First-principles data

Formula & Space group & Case & Functional & Remark & Result \\
\hline
AuNiTaTi & P4mm & (110)-oriented surface, t_film = 9.0 Å & DFT-r2SCAN & - & DOS near E_F (about ±0.2 eV) 0.779 states/eV per atom \\
CaNi3Sb2 & C2/m & - & PET-OMat-S (machine-learned potential) & without LO-TO splitting & maximum zone-center phonon frequency (no LO-TO splitting) 278 1/cm \\
NiMnSe₂S₂ & Cm & - & GAM & doubtful: it includes the strain energy of another functional's geometry & MnNiS₄–MnNiSe₄ mixing energy (C2/m endmembers as reference) -3.601 meV/atom \\
Ag₃RbSe₂ & P3̄m1 & Cl substitutional on Se (Cl_Se), 1 of 12 replaced & DFT-PBEsol & - & theoretical width of the largest electronic gap close to E_F 0.809 eV; theoretical energy of the lowest unoccupied state relative to the highest occupied state 0.109 eV \\
Ir₅Sc₄Y & P4/mmm & - & DFT-HSE06 & - & theoretical energy of the lowest unoccupied state relative to the highest occupied state 0.000 eV \\
VHf₄N₄ & I4/m & (110)-oriented surface, t_film = 19.5 Å & DFT-r2SCAN & - & E_vac − E_F 2.8 eV \\
Nb₂ZrTe₆ & C2/m & nanosheet, 1L nanosheet & r2SCAN+D3(BJ) & - & E_vac − E_F 4.8 eV \\
AlIrLa & Pnma & neutral Ir vacancy defect (v_Ir), relative to the pure elements, supercell of 24 atoms & rev-vdW-DF2 & doubtful: it includes the strain energy of another functional's geometry & formation energy E_f 2.0 eV \\
InPd₂Gd & Fm3̄m & (110)-oriented surface, t_film = 7.1 Å & DFT-r2SCAN & - & DOS near E_F (about ±0.2 eV) 0.566 states/eV per atom; spin polarisation in the vicinity of the Fermi level -7.24 %; largest atomic spin magnetic moment 6.871 Bohr magnetons \\
Al₃PtRu₄Ti₂ & Cm & Zn substitutional on Al (Zn_Al) (next to 3 Al, 8 Ru and 3 Ti), 1 of 9 replaced & DFT-r2SCAN & - & DOS near E_F (about ±0.4 eV) 0.396 states/eV per atom \\
GeS₂O₈ & C2/m & P substitutional on O (P_O) (site 2 of 3), 1 of 24 replaced & DFT (LDA) & - & total spin moment per cell 1 Bohr magnetons; largest atomic spin magnetic moment 0.299 Bohr magnetons \\
UAg2Tl2Se4 & C2/m & (010) surface, 6.3 Å film & DFT-PBEsol & - & net magnetic moment μ 0.0 μB per atom \\